First-principles data

[r2SCAN meta-GGA] Mg3Ir2Ag (P4/mmm): average volume per atom = 15.7 Å3/atom
[r2SCAN meta-GGA] TiZrSi (P4/nmm): average volume per atom = 17.7 Å3/atom
[r2SCAN meta-GGA] Al2Au4ScY (R-3m): average volume per atom = 18.8 Å3/atom
[r²SCAN+rVV10] Sr2Sb3 (P2_1/c): average volume per atom = 33.1 Å3/atom
[r2SCAN meta-GGA] BiRh6Mg5 (Cmmm): average volume per atom = 15.3 Å3/atom
[r2SCAN meta-GGA] IrOsCsP2 (I-4m2): average volume per atom = 22.8 Å3/atom
[r2SCAN meta-GGA] AlAg2Mg2 (C2/c): average volume per atom = 18.0 Å3/atom
[r2SCAN meta-GGA] Cr2HfCP (Cmcm): average volume per atom = 12.4 Å3/atom